Simulation summary

## Ca3Cu4Ga4 (space group I-43m)
r2SCAN meta-GGA results
volume-specific absorption cross-section σ_abs/V of a small sphere in H₂O (400–700 nm): 20 μm²/μm³
volume-specific absorption cross-section σ_abs/V of a small sphere in H₂O (700–1350 nm): 5.2 μm²/μm³

## AuCY₂ (space group P6₃/mmc)
r2SCAN meta-GGA results
volume-specific absorption cross-section σ_abs/V of a small sphere in H₂O (400–700 nm): 13 μm²/μm³
volume-specific absorption cross-section σ_abs/V of a small sphere in H₂O (700–1350 nm): 6.9 μm²/μm³

## Rh2NbGe (space group I4/mmm)
r2SCAN meta-GGA results
volume-specific absorption cross-section σ_abs/V of a small sphere in H₂O (400–700 nm): 8.8 μm²/μm³
volume-specific absorption cross-section σ_abs/V of a small sphere in H₂O (700–1350 nm): 4.4 μm²/μm³

## SrMgRuGa2 (space group P4/mmm)
r2SCAN meta-GGA results
volume-specific absorption cross-section σ_abs/V of a small sphere in H₂O (400–700 nm): 10 μm²/μm³
volume-specific absorption cross-section σ_abs/V of a small sphere in H₂O (700–1350 nm): 3.0 μm²/μm³